{"compound": "Cd3Mg3S4Se2", "space_group": "P3m1", "method": "DFT-PBE", "cell volume per atom [Å³/atom]": 25.8}
{"compound": "Fe3Co2Pt", "space_group": "P-3m1", "method": "MACE-MPA-0 (machine-learned potential)", "E_f [eV atom⁻¹]": -0.06}
{"compound": "FePb3S4", "space_group": "Cmmm", "method": "DFT-PBEsol", "density [g/cc]": 7.391, "mean nearest-neighbour distance [angstrom]": 2.695, "a-axis lattice constant [angstrom]": 8.018, "cell parameter along the b axis [angstrom]": 11.27, "cell length c [angstrom]": 4.007, "avg. NN distance at the Fe site (6 neighbors) [angstrom]": 2.597}
{"compound": "ordered TiSi0.5Ge0.5", "space_group": "P21/m", "system": "+1% biaxial strain in the (001) plane, other dimensions held", "method": "PET-OMat-S (machine-learned potential)", "total energy per atom referenced to zero strain [meV per atom]": 3.048, "mean in-plane normal stress in the tension-positive convention [GPa]": 3.074}
{"compound": "Rb2AgFe3F12", "space_group": "C2/m", "method": "PBE+U", "magnetic moment per atom [μB/atom]": 0.28}
{"compound": "TlAu7O4", "space_group": "C2/m", "method": "SevenNet-l3i5 (machine-learned potential)", "Hill shear modulus [GPa]": 7.34, "isotropic Young's modulus in the Voigt–Reuss–Hill (VRH) scheme [GPa]": 21.11, "ν_H": 0.438, "longitudinal sound speed in the polycrystalline material [km/s]": 2.360, "transverse wave speed c_T in a polycrystalline solid [km/s]": 0.783, "Debye temperature from elastic constants [K]": 99.33}
{"compound": "ordered MgS0.5Te0.5", "space_group": "P4/mmm", "system": "at 2 GPa", "method": "DFT-PBEsol", "CBM effective mass [m₀]": 0.26}
{"compound": "zinc-blende SiGe", "space_group": "F-43m", "system": "+1.6% biaxial strain in the (110) plane", "method": "PBE0@PBE", "computed band gap E_g [eV]": 1.56, "lab value": "Si0.5Ge0.5 (alloy, amorphous): optical gap = 1.45 eV (film, hydrogenated a-Si,Ge:H, about 50 at.% Ge, glow discharge, Tauc plot)"}